First-principles data

Calculations on a Cu-on-Hf substitution in baddeleyite-type HfO2 (defect charge -2, 1 unpaired spin, with off-site relaxation of Cu) with r²SCAN yield a d(Cu–O) for the nearest O atom among the neighbours of Cu and of its original site of 1.90 Å, a stretching constant k(Cu–O) for the nearest O among atoms neighboring Cu or its starting site of 7.5 eV/Å², a d(Cu–O) for the 2nd closest O neighboring Cu or its starting site of 1.92 Å, a Cu–O stretching force constant for the 2nd nearest O atom among the neighbors of Cu and of its initial site of 6.4 eV/Å², a Cu–O distance for the 3rd nearest O atom among the neighbors of Cu and of its initial site of 1.95 Å and a Cu–O stretching force constant for the 3rd nearest O among the neighbors of Cu and of its initial site of 5.4 eV/Å².